{"formula": "Y5Ti3N8", "sg": "R-3m", "case": "-1.6% uniaxial strain along [1-100]", "xc": "GGA-PBEsol", "calculated band gap [eV]": 0.0}
{"formula": "SrTlO6I", "sg": "P312", "case": "-3% uniaxial strain along [1-100]", "xc": "HSE", "volume [A^3/atom]": 15}
{"formula": "SrPbGeSe4", "sg": "Ama2", "case": "+1.2% shear strain between [100] and [010]", "xc": "r²SCAN", "onset of the high-absorption region (α ≥ 10/μm) [eV]": 2.410, "optical reflectance for 589 nm light [%]": 29.83, "optical constant n at 589 nm": 3.404, "extinction coefficient k at 589 nm": 0.102, "optical constant n at 193 nm": 1.800, "extinction coefficient k at 193 nm": 2.001}
{"formula": "MgBi2O4", "sg": "C2/m", "case": "at 4.5 GPa", "xc": "HSE", "average electron effective mass [m0]": 0.67}
{"formula": "MnSn6", "sg": "Cmcm", "xc": "vdW-DF-cx", "remark": "doubtful: it includes the strain energy of another functional's geometry", "ΔHf [eV/atom]": 0.1}
{"formula": "Mg2GeO4", "sg": "P-3m1", "observed": "Mg2GeO4 (spinel, Fd-3m): optical gap 5.1 eV (film, spectroscopic ellipsometry)", "xc": "SCAN", "calculated minimum direct energy gap [eV]": 4.035}
{"formula": "RuCuC5N6O", "sg": "I4mm", "xc": "HSE", "onset of the high-absorption region (α ≥ 10/μm) [eV]": 4.402, "optical reflectance for 589 nm light [%]": 6.308, "optical constant n at 589 nm": 1.671, "extinction coefficient k at 589 nm": 0.000, "optical constant n at 193 nm": 1.799, "extinction coefficient k at 193 nm": 0.112}
{"formula": "PdNi5", "sg": "C2/m", "case": "no spin", "xc": "SOGGA", "D(E) averaged from about 0.4 eV below to about 0.4 eV above EF [states/eV per atom]": 2.327}
{"formula": "barium metasilicate", "sg": "Pm-3m", "case": "on the lattice of SrSiO3", "xc": "MS2", "hole effective mass mh* harmonically averaged over directions [m0]": 0.661}
{"formula": "Ta6CoC3S6", "sg": "C2/m", "xc": "MACE-MPA-0 (machine-learned potential)", "volume [A^3/atom]": 15}
{"formula": "Ir3AgCu4", "sg": "Cm", "case": "+1% biaxial strain in the (001) plane, other dimensions held", "xc": "r²SCAN", "D(E) averaged from about 0.2 eV below to about 0.2 eV above EF [states/eV per atom]": 1.031, "E_strain [meV atom⁻¹]": 3.829, "avg. in-plane stress (+ = tension) [GPa]": 4.354}
{"formula": "Ca2CdPSb", "sg": "Cmc21", "case": "-0.5% uniaxial strain along [100]", "xc": "r²SCAN", "volume [A^3/atom]": 27}
{"formula": "KTlMnSnI6", "sg": "R3", "xc": "LAK", "hole effective mass mh* harmonically averaged over directions [m0]": 0.506, "maximum site-projected spin moment [Bohr magnetons]": 4.476}
{"formula": "C2H6IN", "sg": "Pbca", "xc": "HSE06+D3", "calculated minimum direct energy gap [eV]": 3.388}
{"formula": "AgSbTe", "sg": "Pnma", "xc": "SG4", "volume [A^3/atom]": 32}
{"formula": "RuCo2IrRh2Al6", "sg": "Pmm2", "case": "Pmm2 order with 50% unlike pairs", "xc": "HSEsol", "remark": "doubtful: it includes the strain energy of another functional's geometry", "total energy minus that of the Pmm2 configuration in which 33% of pairs are unlike [meV atom⁻¹]": -3.808}
{"formula": "Nb3Mo13", "sg": "Amm2", "xc": "DFT-LDA", "calculated band gap [eV]": 0.0}
{"formula": "Mg2CrTaN4", "sg": "P2/m", "case": "-0.75% uniaxial strain along [100]", "xc": "r²SCAN", "maximum site-projected spin moment [Bohr magnetons]": 2.716, "E_strain [meV atom⁻¹]": 0.824, "uniaxial stress σ (positive in tension) [GPa]": -3.287}
{"formula": "Au2Ag2Ga", "sg": "C2/c", "xc": "GGA-PBEsol", "ΔHf [eV/atom]": -0.1}
{"formula": "MgPtSi", "sg": "Pnma", "xc": "r²SCAN", "D(E) averaged from about 0.4 eV below to about 0.4 eV above EF [states/eV per atom]": 0.282}
{"formula": "SO2", "sg": "P42/mbc", "xc": "Hartree-Fock", "median photon energy hν for optical transitions [eV]": 20.24}
{"formula": "LuZr4In", "sg": "Cmmm", "xc": "HSE", "calculated band gap [eV]": 0.0}
{"formula": "Hg3MgS2Se2", "sg": "Cmm2", "xc": "r²SCAN", "G_Hill [GPa]": 14.57, "Hill-averaged Young's modulus [GPa]": 40.08, "polycrystalline Poisson's ratio ν (Hill average)": 0.376, "longitudinal wave velocity of the polycrystalline aggregate [km/s]": 3.343, "transverse elastic wave velocity in the polycrystal [km/s]": 1.493}
{"formula": "Zn4SiGe3O12", "sg": "Cm", "case": "+1% biaxial strain in the (010) plane", "xc": "rigid-ion Morse (force field)", "volume [A^3/atom]": 14}